Formula & System & Theory & N(E) within ~0.4 eV of EF [states/eV per atom] \\
\hline
L12 Ir3Ti & substitutional Au on the Ir site (AuIr), 1/24 substitution & HSE06 hybrid DFT & 0.472 \\